Relaxed structures from a DFT study of the aqueous equilibrium [Hf(OH)4(H2O)2] + C7H6O3 ⇌ [Hf(C7H4O3)(OH)2(H2O)3] + H2O; ligand, in any protonation state: salicylate

They can include metastable forms and fragments. Learned potentials proposed many of the starting structures.

A dissolved species (7 C, 10 H, 1 Hf and 7 O atoms, singlet), relaxed in B3LYP-D4 in a continuum of water:
25
pbc="F F F"
Hf -1.194 0.311 1.748
O 0.43 0.715 0.533
C 1.04 0.062 -0.451
C 1.953 0.769 -1.265
C 2.627 0.139 -2.305
C 2.414 -1.224 -2.567
C 1.523 -1.933 -1.771
C 0.821 -1.323 -0.711
C -0.107 -2.172 0.094
O -0.842 -1.599 1.011
O -0.183 -3.394 -0.1
H 2.112 1.828 -1.053
H 3.325 0.714 -2.92
H 2.941 -1.721 -3.384
H 1.348 -2.993 -1.961
O -1.309 2.563 1.932
O -2.25 0.717 -0.302
O -0.334 0.118 3.538
O -3.09 0.032 2.332
H -0.834 3.103 1.277
H -2.183 2.973 2.046
H -1.748 1.157 -1.007
H -3.139 1.107 -0.315
H 0.617 0.108 3.717
H -3.941 -0.056 1.884

A dissolved species (7 C, 12 H, 1 Hf and 8 O atoms, singlet), relaxed in B3LYP-D4 in a continuum of water:
28
pbc="F F F"
Hf -1.317 1.073 -0.02
O 0.352 0.005 -0.672
C 1.019 -1.069 -0.271
C 2.335 -1.265 -0.75
C 3.077 -2.379 -0.375
C 2.529 -3.341 0.49
C 1.234 -3.165 0.962
C 0.462 -2.042 0.604
C -0.922 -1.918 1.142
O -1.561 -0.803 0.948
O -1.449 -2.855 1.768
H 2.752 -0.513 -1.425
H 4.093 -2.502 -0.758
H 3.112 -4.216 0.786
H 0.791 -3.904 1.632
O -0.499 2.087 -1.99
O -2.15 1.676 1.76
O 0.438 2.326 0.811
O -2.197 3.243 -0.323
O -2.86 0.507 -1.189
H -1.613 3.945 -0.652
H -3.257 1.097 -1.844
H -2.233 0.991 2.437
H 0.236 3.168 1.251
H 0.117 1.467 -2.415
H -1.146 2.338 -2.67
H -2.543 3.556 0.53
H 1.198 2.495 0.23

A dissolved species (7 C, 12 H, 1 Hf and 8 O atoms, singlet), relaxed in B3LYP-D4 in a continuum of water:
28
pbc="F F F"
Hf -0.659 2.134 1.187
O -1.287 -2.379 -0.694
C -0.097 -2.239 -1.313
C 0.349 -3.284 -2.137
C 1.571 -3.181 -2.796
C 2.376 -2.038 -2.65
C 1.941 -1.001 -1.836
C 0.708 -1.081 -1.157
C 0.268 0.027 -0.299
O 0.953 1.082 -0.131
O -0.854 -0.037 0.324
H -0.28 -4.17 -2.248
H 1.904 -4.003 -3.435
H 3.333 -1.967 -3.171
H 2.549 -0.104 -1.707
O -1.336 3.258 2.754
O -2.582 1.061 2.038
O 0.437 0.928 2.818
O 0.719 3.61 0.97
O -1.807 2.724 -0.355
H -1.45 -1.561 -0.161
H -0.844 4.065 2.959
H -2.853 1.336 2.928
H -2.604 0.091 2.027
H 0.102 1.017 3.726
H 0.648 -0.013 2.695
H 1.394 3.486 0.288
H -2.6 2.239 -0.624

A dissolved species (7 C, 10 H, 1 Hf and 7 O atoms, singlet), relaxed in B3LYP-D4 in a continuum of water:
25
pbc="F F F"
Hf 0.111 -0.01 -2.814
O 2.14 0.563 1.636
C 0.888 0.516 2.132
C 0.719 0.65 3.519
C -0.556 0.605 4.074
C -1.692 0.43 3.265
C -1.534 0.299 1.893
C -0.252 0.338 1.304
C -0.106 0.203 -0.146
O -1.107 0.048 -0.926
O 1.052 0.237 -0.7
H 1.604 0.788 4.144
H -0.67 0.708 5.156
H -2.688 0.398 3.711
H -2.401 0.166 1.244
O -1.292 -0.546 -4.136
O -0.008 1.956 -3.124
O 1.874 -0.452 -3.625
O 0.141 -2.231 -2.095
H 2.086 0.455 0.654
H -1.583 -1.454 -4.302
H 0.715 2.594 -3.184
H 2.685 -0.75 -3.192
H 0.56 -2.874 -2.691
H -0.689 -2.638 -1.796

A dissolved species (7 C, 10 H, 1 Hf and 7 O atoms, singlet), relaxed in B3LYP-D4 in a continuum of water:
25
pbc="F F F"
Hf -1.218 0.336 1.652
O 0.423 0.695 0.449
C 1.048 0.022 -0.512
C 1.949 0.717 -1.35
C 2.639 0.062 -2.363
C 2.457 -1.315 -2.573
C 1.578 -2.012 -1.753
C 0.858 -1.374 -0.722
C -0.063 -2.203 0.111
O -0.856 -1.597 0.955
O -0.086 -3.438 0.001
H 2.087 1.787 -1.177
H 3.328 0.626 -2.998
H 2.997 -1.831 -3.369
H 1.425 -3.082 -1.901
O -1.308 2.578 1.98
O -2.22 1.001 -0.323
O -0.409 0.221 3.471
O -3.11 -0.102 2.153
H -1.814 3.14 1.369
H -1.462 2.923 2.875
H -1.729 1.525 -0.976
H -3.142 1.302 -0.353
H 0.513 0.391 3.708
H -3.885 -0.371 1.643

A dissolved species (7 C, 10 H, 1 Hf and 7 O atoms, singlet), relaxed in B3LYP-D4 in a continuum of water:
25
pbc="F F F"
Hf -1.202 0.316 1.746
O 0.42 0.719 0.525
C 1.035 0.062 -0.453
C 1.952 0.766 -1.265
C 2.631 0.133 -2.299
C 2.42 -1.231 -2.557
C 1.525 -1.937 -1.763
C 0.818 -1.323 -0.709
C -0.114 -2.17 0.095
O -0.849 -1.595 1.011
O -0.194 -3.391 -0.099
H 2.11 1.827 -1.055
H 3.333 0.705 -2.912
H 2.951 -1.731 -3.37
H 1.35 -2.998 -1.95
O -1.34 2.566 1.941
O -2.263 0.721 -0.301
O -0.323 0.13 3.528
O -3.094 0.033 2.336
H -0.72 3.108 1.424
H -2.212 2.987 1.859
H -1.764 1.168 -1.005
H -3.155 1.103 -0.313
H 0.63 0.098 3.694
H -3.946 -0.066 1.893

A dissolved species with 12 outer waters (7 C, 34 H, 1 Hf and 19 O atoms, singlet), relaxed in B3LYP-D4 in a continuum of water:
61
pbc="F F F"
Hf -0.235 -0.646 0.671
O 1.635 -0.144 -0.132
C 2.366 -0.664 -1.114
C 3.351 0.144 -1.723
C 4.143 -0.346 -2.756
C 3.984 -1.664 -3.211
C 3.026 -2.474 -2.614
C 2.202 -2.003 -1.571
C 1.204 -2.939 -0.985
O 0.325 -2.476 -0.146
O 1.203 -4.146 -1.293
H 3.472 1.167 -1.36
H 4.894 0.305 -3.212
H 4.604 -2.049 -4.023
H 2.89 -3.501 -2.954
O -0.425 1.514 1.131
O -0.987 -0.027 -1.355
O 0.302 -0.962 2.579
O -2.213 -1.228 0.91
H -0.041 2.175 0.459
H -0.035 1.735 2.018
H -0.457 0.58 -1.95
H -1.939 0.232 -1.397
H -0.008 -1.744 3.095
H -2.587 -1.072 1.791
O -2.967 2.68 0.666
H -2.15 2.248 0.997
H -3.504 2.858 1.454
O -0.599 -3.285 3.779
H -1.18 -3.593 3.035
H -1.196 -3.175 4.534
O -3.627 0.377 -0.789
H -3.281 -0.277 -0.129
H -3.542 1.24 -0.323
O 0.449 1.657 -2.809
H 0.553 2.306 -2.068
H 1.334 1.28 -2.941
O 2.865 3.967 0.419
H 3.003 3.088 0.863
H 3.58 4.038 -0.233
O -0.77 -5.616 -0.101
H -1.338 -5.939 -0.816
H -0.067 -5.081 -0.553
O 0.885 1.488 3.48
H 0.596 1.764 4.362
H 0.686 0.518 3.397
O -1.733 4.843 -0.578
H -1.722 5.616 0.005
H -2.264 4.164 -0.099
O 3.019 1.535 1.617
H 2.551 0.946 0.981
H 2.403 1.598 2.375
O 0.471 3.228 -0.602
H 1.329 3.611 -0.282
H -0.21 3.945 -0.606
O -2.156 -3.96 1.635
H -1.665 -4.523 0.99
H -2.179 -3.06 1.24
O -6.202 -0.128 -1.63
H -6.755 -0.176 -0.836
H -5.291 0.05 -1.291

A dissolved species with 12 outer waters (7 C, 34 H, 1 Hf and 19 O atoms, singlet), relaxed in B3LYP-D4 in a continuum of water:
61
pbc="F F F"
Hf -0.344 -0.679 0.744
O 1.495 -0.209 -0.162
C 2.078 -0.672 -1.267
C 3.01 0.15 -1.938
C 3.652 -0.286 -3.093
C 3.384 -1.56 -3.618
C 2.477 -2.383 -2.962
C 1.811 -1.969 -1.79
C 0.874 -2.928 -1.138
O 0.125 -2.511 -0.164
O 0.811 -4.112 -1.524
H 3.212 1.142 -1.529
H 4.369 0.373 -3.59
H 3.882 -1.902 -4.528
H 2.261 -3.378 -3.352
O -0.666 1.429 1.283
O -1.017 0.103 -1.259
O 0.329 -0.992 2.602
O -2.311 -1.23 0.957
H -1.258 2.02 0.746
H -0.697 1.72 2.239
H -0.609 0.968 -1.558
H -1.996 0.224 -1.328
H 0.998 -0.417 3.038
H -2.963 -0.893 0.318
O 1.969 0.972 3.763
H 1.155 1.497 3.905
H 2.319 1.292 2.9
O -0.085 2.462 -2.042
H 0.634 2.858 -1.487
H 0.318 2.264 -2.92
O -0.658 2.025 3.869
H -1.076 1.209 4.261
H -1.131 2.788 4.234
O -3.812 -0.969 3.212
H -3.281 -1.058 2.377
H -4.367 -0.187 3.07
O -2.24 2.891 -0.355
H -1.603 2.939 -1.103
H -2.478 3.807 -0.143
O -1.254 -5.548 -0.451
H -0.507 -5.026 -0.844
H -1.788 -5.83 -1.208
O -3.67 0.588 -0.967
H -3.411 1.511 -0.747
H -4.27 0.655 -1.725
O 2.798 1.711 1.214
H 3.751 1.592 1.082
H 2.366 0.974 0.706
O 1.818 3.648 -0.48
H 2.193 3.015 0.179
H 1.411 4.351 0.048
O 1.05 1.569 -4.385
H 1.756 0.996 -4.038
H 1.511 2.205 -4.955
O -1.494 -0.419 4.618
H -2.382 -0.589 4.224
H -0.87 -0.753 3.929
O -2.777 -3.964 1.312
H -2.227 -4.465 0.671
H -2.577 -3.015 1.147

A dissolved species with 12 outer waters (7 C, 36 H, 1 Hf and 20 O atoms, singlet), relaxed in B3LYP-D4 in a continuum of water:
64
pbc="F F F"
Hf 0.049 0.378 1.072
O 1.854 -0.66 0.887
C 2.13 -1.898 0.503
C 3.312 -2.14 -0.235
C 3.626 -3.419 -0.681
C 2.782 -4.505 -0.391
C 1.631 -4.284 0.357
C 1.283 -2.997 0.809
C 0.056 -2.819 1.63
O -0.384 -1.609 1.822
O -0.528 -3.798 2.128
H 3.963 -1.291 -0.458
H 4.539 -3.577 -1.262
H 3.028 -5.508 -0.745
H 0.968 -5.115 0.601
O 0.836 0.862 -1.043
O -0.728 0.901 2.906
O 1.653 1.819 1.797
O -0.781 2.516 0.528
O -1.665 -0.128 0.022
H -0.135 3.131 0.079
H -2.061 0.538 -0.566
H -1.388 0.283 3.271
H 1.419 2.708 2.182
H 0.975 0.03 -1.575
H 0.372 1.488 -1.66
H -1.119 2.994 1.323
H 2.337 2.003 1.108
O -1.475 3.399 3.01
H -2.357 3.572 3.37
H -1.281 2.418 3.131
O 1.108 4.237 2.866
H 0.136 4.139 2.999
H 1.201 4.913 2.178
O 0.284 0.393 -4.62
H 0.637 -0.269 -3.984
H 0.995 0.534 -5.263
O -1.317 -2.214 -1.674
H -1.795 -2.955 -1.244
H -1.442 -1.456 -1.047
O -3.716 -1.523 1.035
H -2.975 -0.966 0.659
H -4.535 -1.126 0.702
O -2.992 -3.917 -0.178
H -3.733 -4.239 -0.712
H -3.338 -3.109 0.274
O 0.876 4.104 -0.889
H 1.765 3.718 -0.751
H 0.578 3.709 -1.734
O 3.077 2.339 -0.458
H 2.467 1.675 -0.852
H 3.973 2.094 -0.733
O -0.278 2.476 -2.911
H -0.121 1.803 -3.618
H -1.223 2.402 -2.653
O -2.513 -1.342 3.584
H -3.175 -1.33 2.862
H -1.712 -1.631 3.093
O 1.035 -1.342 -2.575
H 0.245 -1.849 -2.249
H 1.815 -1.876 -2.357
O -2.627 2.185 -1.494
H -2.122 2.507 -0.713
H -3.489 2.624 -1.459

A dissolved species with 12 outer waters (7 C, 36 H, 1 Hf and 20 O atoms, singlet), relaxed in B3LYP-D4 in a continuum of water:
64
pbc="F F F"
Hf 0.528 0.34 0.856
O 2.07 -0.996 0.441
C 2.402 -2.234 0.778
C 3.642 -2.745 0.33
C 4.056 -4.027 0.669
C 3.249 -4.851 1.472
C 2.026 -4.366 1.918
C 1.577 -3.074 1.582
C 0.241 -2.624 2.044
O -0.226 -1.526 1.556
O -0.433 -3.289 2.864
H 4.27 -2.098 -0.288
H 5.021 -4.393 0.308
H 3.577 -5.858 1.739
H 1.381 -4.992 2.538
O 1.452 1.068 -1.158
O -0.082 0.85 2.758
O 2.333 1.494 1.655
O -0.163 2.544 0.589
O -1.147 0.029 -0.31
H -0.268 2.828 -0.345
H -1.488 0.708 -0.918
H -0.695 0.24 3.2
H 2.116 2.188 2.324
H 1.558 0.295 -1.783
H 0.899 1.725 -1.64
H -1.054 2.68 1.016
H 2.975 1.871 1.002
O -2.735 1.668 -2.223
H -2.716 0.917 -2.856
H -3.499 1.521 -1.616
O -0.863 -1.98 -2.099
H -1.397 -1.603 -2.83
H -0.982 -1.314 -1.37
O 0.18 0.974 -4.449
H 0.771 0.319 -4.021
H 0.072 1.674 -3.776
O 1.499 -0.957 -2.887
H 0.69 -1.469 -2.604
H 2.237 -1.583 -2.911
O -4.822 1.277 -0.447
H -5.515 0.698 -0.798
H -4.418 0.773 0.293
O -2.165 -0.371 -4.026
H -1.344 0.104 -4.315
H -2.662 -0.568 -4.835
O -0.343 2.848 -2.209
H -0.326 3.749 -2.564
H -1.286 2.537 -2.231
O -3.206 0.087 1.462
H -2.948 -0.396 2.279
H -2.451 -0.045 0.829
O -2.574 2.759 1.76
H -2.869 1.815 1.712
H -3.22 3.249 1.229
O 3.868 2.217 -0.449
H 3.079 1.868 -0.921
H 3.901 3.16 -0.669
O -2.138 -1.184 3.729
H -1.627 -1.987 3.467
H -2.62 -1.428 4.533
O 1.234 2.935 3.7
H 0.781 3.751 3.439
H 0.597 2.198 3.476
